First-principles data

According to SevenNet-0 (machine-learned potential), Li$_2$PbO$_2$ [C2/c] (remark: without LO-TO splitting) has a highest zone-center phonon of 711 cm-1.
According to r²SCAN+D3(BJ)-ATM, TiSiO$_4$ [F-43m] (remark: without LO-TO splitting) has a highest zone-center phonon of 1099 cm-1.
At the MACE-MPA-0 (machine-learned potential) level, Pt3Pd2Ni2 [R3m] (remark: without LO-TO splitting) shows a highest zone-center phonon of 243 cm-1.
According to SevenNet-0 (machine-learned potential), InAlTe$_3$ [P6$_3$/mmc] (remark: without LO-TO splitting) has a highest zone-center phonon of 288 cm-1.